H2HgF4 in C2/m, at 3 gigapascals
functional: HSE06+D3
length of lattice vector a: 9.554 Å
D_calc: 6.213 g cm⁻³

TiMnTe4 in P-3m1, +2.25% shear strain between [11-20] and [0001]
functional: HSE03
net spin moment: 0.5 μ_B/atom

RuHfZr4 in P4/mmm
functional: PBEsol
electronic density of states near the Fermi level (within about 0.2 eV): 1.019 states/eV per atom
Hill-averaged shear modulus GH: 52.94 GPa
modulus of elasticity (Hill average): 138.4 GPa
second-order elastic constant C11: 218.1 GPa
second-order elastic constant C12: 71.92 GPa
second-order elastic constant C13: 90.08 GPa

ordered Zn0.25Cd0.75S0.5Se0.5 in Cm
functional: HSE06
atomic volume: 26 A^3/atom

PbGeAs2 in I-42d
functional: LDA
lowest zone-centre optic mode frequency (negative when imaginary): 34.62 cm^-1

bismuth orthophosphate in Cmcm, at 4 gigapascals
functional: PBE0
theoretical smallest valence-to-conduction band gap at the same k-point: 6.347 eV

Al3PAs2 in P3m1
functional: mTASK
mh* (harmonic average over directions): 0.343 m0

InCaI3 in Cmcm
functional: evGW0@PBEsol
theoretical smallest valence-to-conduction band gap at the same k-point: 4.518 eV